Computed values

## Si(100)-(2×1), with one H on each dimer atom, reaction Si-H* + W(NtBu)2(NMe2)2 → Si-NMe2* + WH(NtBu)2(NMe2) (ligand's swap with surface hydrogen), 1.18 nm² cell
transition-state theory on rev-vdW-DF2//r2SCAN+rVV10 results
remark: not checked against measurements
base-10 log of the elementary-step rate constant, in s⁻¹, from the adsorbed initial state at 100 °C: -0.2
base-10 log of the elementary-step rate constant, in s⁻¹, from the adsorbed initial state at 200 °C: 2.4
base-10 log of the elementary-step rate constant, in s⁻¹, from the adsorbed initial state at 300 °C: 4.1
base-10 log of the elementary-step rate constant, in s⁻¹, from the adsorbed initial state at 400 °C: 5.2